First-principles data

MgPd2Al (space group Fm-3m, No. 225); PBEsol; ρ(300 K): 6 uOhm cm
gamma-TiAl (space group P4/mmm, No. 123); r2SCAN; ρ(300 K): 17 uOhm cm; vs measured: TiAl (phase not stated): resistivity 48.5 μΩ cm (fused sample)